First-principles data

HSE06 on r²SCAN geometries gives an O atom (bonded to 2 In and 2 Zn; 3.90 Å from the defect) at interstitial H (charge -1; as a hydroxyl; nearest metals Zn at 2.5 Å, Ga at 2.7 Å, Zn at 2.7 Å, In at 2.9 Å and In at 2.9 Å) in amorphous phase of In-Ga-Zn-O with 2:1:3 cation stoichiometry (remark: such values missed their lab check; a learned potential made the glass; it may ionize in a larger cell; metals trap two of the electrons, and in HSE06 such forms are almost never as stable as charge +1; includes a lasting rearrangement of the glass) a ¹⁷O C_Q of -1.93 MHz. r2SCAN gives a substitutional oxygen impurity at the phosphorus site in GaAl3P4 in P-43m (atomically ordered alloy) (remark: this charge state isn't settled) a Bader charge on O for defect charge state q = +1 of -1.76 e and a Bader charge on O for defect charge state q = -1 of -1.80 e.